DFT results

monoclinic hafnium oxide, oxygen divacancy, charge -1, spin 1/2, on the O site with 4 Hf at a mean 2.20 Å and the O site with 4 Hf at a mean 2.20 Å, about Ci symmetry, nucleus: Hf with 7 O at 2.02 to 2.25 Å, 3.91 Å from the atom with the most spin, mean of 2 alike; PBEsol on HSE06 geometries (remark: hardly checked against measurements for such a metal; the orbital term is left out, and may be large; the isotropic part lacks core polarization); isotropic hyperfine coupling constant of ¹⁷⁷Hf 4.57 MHz; dipolar ¹⁷⁷Hf hyperfine coupling constant T (A∥ = a_iso + 2T) 0.17 MHz